Simulation summary

PtAu3 (space group P4/mmm) by PBEsol => phonon-limited basal-plane resistivity at room temperature 4.004 micro-ohm cm, ρc (phonon-limited, 300 K) 3.766 micro-ohm cm, λ 0.236, electron MFP at room temperature 26.43 nm
LiS8 (space group P-1), at 1.5 GPa by rVV10 => electronic density of states near the Fermi level (within about 0.2 eV) 0.264 states/eV per atom